Computed values

1. bare NiSi(010), in the setting Pnma, whose b is the shortest axis, reaction HfCp(NMe2)3 → C11H22HfN3* + H* (by C-H scission; HfCp(NMe2)3 = (cyclopentadienyl)tris(dimethylamido)hafnium), 1.13 nm² cell: r2SCAN+rVV10 (remark: crowded by its periodic images; the slab has a lower form) C-H distance at the transition state (a bond that the reaction breaks) 1.68 Å, lower bound on the transition state's imaginary frequency 826 cm-1, zero-point correction to the transition-state energy (relative to the separated reactants) 0.03 eV
2. clean tantalum (110) surface, reaction SiMe3(NMe2) → C5H14NSi* + H* (by C-H scission; SiMe3(NMe2) = (dimethylamino)trimethylsilane), slab cell with a surface area of 1.23 nm²: r2SCAN+rVV10 C-H distance at the transition state (a bond that the reaction breaks) 1.33 Å, lower bound on the transition state's imaginary frequency 722 cm-1, zero-point correction to the transition-state energy (relative to the separated reactants) -0.10 eV
3. clean copper (111) surface, reaction Al(iBu)3 → AlC8H18* + C4H8* + H* (in which further bonds part too; Al(iBu)3 = triisobutylaluminium), slab cell with a surface area of 1.48 nm²: r2SCAN+rVV10 C-H distance at the transition state (a bond that the reaction breaks) 1.76 Å, lower bound on the transition state's imaginary frequency 729 cm-1, zero-point correction to the transition-state energy (relative to the separated reactants) -0.28 eV
4. clean iridium (111) surface, reaction Hf(NMe2)4 → C8H23HfN4* + H* (by C-H scission; Hf(NMe2)4 = tetrakis(dimethylamido)hafnium), slab cell with a surface area of 1.02 nm²: r2SCAN+rVV10 (remark: crowded by its periodic images) C-H distance at the transition state (a bond that the reaction breaks) 1.45 Å, lower bound on the transition state's imaginary frequency 760 cm-1, zero-point correction to the transition-state energy (relative to the separated reactants) -0.03 eV
5. Co(0001) with 1 ML of H in fcc hollow sites, reaction Ru(EtCp)2 → C14H17Ru* + H* (by C-H scission; Ru(EtCp)2 = bis(ethylcyclopentadienyl)ruthenium), slab cell with a surface area of 0.84 nm²: r2SCAN+rVV10 (remark: crowded by its periodic images) C-H distance at the transition state (a bond that the reaction breaks) 1.86 Å, lower bound on the transition state's imaginary frequency 649 cm-1, zero-point correction to the transition-state energy (relative to the separated reactants) -0.17 eV
6. bare NiAl(110) surface, reaction Ru(tmm)(CO)3 → C7H5O3Ru* + H* (by C-H scission; Ru(tmm)(CO)3 = tricarbonyl(trimethylenemethane)ruthenium), slab cell with a surface area of 0.92 nm²: r2SCAN+rVV10 C-H distance at the transition state (a bond that the reaction breaks) 1.82 Å, lower bound on the transition state's imaginary frequency 773 cm-1, zero-point correction to the transition-state energy (relative to the separated reactants) -0.24 eV
7. distorted cubic TaN(100), bare, reaction MoO2(acac)2 → C10H13MoO6* + H* (by C-H scission, on the surface's metal atoms; MoO2(acac)2 = bis(acetylacetonato)dioxomolybdenum), slab cell with a surface area of 1.54 nm²: r2SCAN+rVV10 (remark: crowded by its periodic images; its electronic state is in doubt; other bonds change too; the ideal slab's distortion is peculiar to this cell) C-H distance at the transition state (a bond that the reaction breaks) 1.66 Å, lower bound on the transition state's imaginary frequency 913 cm-1, zero-point correction to the transition-state energy (relative to the separated reactants) -0.13 eV
8. bare C54-TiSi2(001), reaction Ru(EtCp)(dmpd) → C14H19Ru* + H* (by C-H scission; Ru(EtCp)(dmpd) = (2,4-dimethylpentadienyl)(ethylcyclopentadienyl)ruthenium), 1.57 nm² cell: r2SCAN+rVV10 (remark: the slab has a lower form) C-H distance at the transition state (a bond that the reaction breaks) 1.37 Å, lower bound on the transition state's imaginary frequency 950 cm-1, zero-point correction to the transition-state energy (relative to the separated reactants) -0.22 eV
9. clean platinum (111) surface, reaction Hf(MeCp)2Me(OMe) → C14H19HfO* + H* (by C-H scission; Hf(MeCp)2Me(OMe) = methoxo(methyl)bis(methylcyclopentadienyl)hafnium), slab cell with a surface area of 1.07 nm²: r2SCAN+rVV10 (remark: its electronic state is in doubt) C-H distance at the transition state (a bond that the reaction breaks) 1.40 Å, lower bound on the transition state's imaginary frequency 826 cm-1